Crystal, Symmetry, Method, Result
ZnCdHgO3, P1, DFT-PBEsol, average distance from Hg to its 4 nearest neighbors 2.260 Å
CdHgZn2Te4, Cm, hybrid DFT (HSE06), average distance from Hg to its 4 nearest neighbors 2.829 Å; average distance from Cd to its 4 nearest neighbors 2.827 Å
CdHg2Te3, Cmc2_1, DFT (r2SCAN), average distance from Hg to its 4 nearest neighbors 2.847 Å
Zn3HgSe2STe, Pm, DFT (r2SCAN), average distance from Hg to its 4 nearest neighbors 2.651 Å; average distance from Zn to its 4 nearest neighbors 2.497 Å
MgHg5S5Se, Cm, DFT (r2SCAN), average distance from Hg to its 4 nearest neighbors 2.581 Å
Mg2Hg2S2SeTe, Cm, DFT (r2SCAN), average distance from Hg to its 4 nearest neighbors 2.659 Å; average distance from Mg to its 4 nearest neighbors 2.583 Å
CdHg3Zn2Se6, Cm, DFT (r2SCAN), average distance from Hg to its 4 nearest neighbors 2.650 Å; average distance from Cd to its 4 nearest neighbors 2.637 Å
Cd2Mg2HgZnS6, Cm, hybrid DFT (HSE06), average distance from Hg to its 4 nearest neighbors 2.557 Å; average distance from Mg to its 4 nearest neighbors 2.453 Å
Cd3Hg2Se4Te, Cm, DFT (r2SCAN), average distance from Hg to its 4 nearest neighbors 2.718 Å
Hg5SSeTe3, Cm, DFT (r2SCAN), average distance from Hg to its 4 nearest neighbors 2.760 Å
Zn2Cd3HgO6, P1, DFT-PBEsol, average distance from Hg to its 4 nearest neighbors 2.258 Å
Cd3HgZn2Se6, P1, DFT (r2SCAN), average distance from Hg to its 4 nearest neighbors 2.672 Å
Cd2Hg2SSeTe2, Cmm2, DFT (r2SCAN), average distance from Hg to its 4 nearest neighbors 2.739 Å
Be2Cd2ZnHgS6, Cm, hybrid DFT (HSE06), average distance from Hg to its 4 nearest neighbors 2.501 Å; average distance from Zn to its 4 nearest neighbors 2.334 Å